Simulation summary

derived from AMSET without the carriers' screening of phonons (r2SCAN's bands fitted to HSE06's, with spin-orbit coupling), and from the phonons' Boltzmann equation (r2SCAN+rVV10) predicts that tetragonal Ga₄GeSb₂Te (space group I4̄2m) has a peak figure of merit with holes at 300 K for the calculated lattice of 0.0435. derived from AMSET without the carriers' screening of phonons (r2SCAN's bands fitted to HSE06's, with spin-orbit coupling), and from the phonons' Boltzmann equation (r2SCAN+rVV10) gives W3Se5S (space group C2/m) (temperature: 300) a peak figure of merit with holes at 300 K for the calculated lattice of 0.0196.